r²SCAN+rVV10 gives RbTl4Br5 (Immm) a hole mass (along b) of 0.42 m_e, a hole mass (along a) of 0.70 m_e and a hole mass (along c) of 7.4 m_e.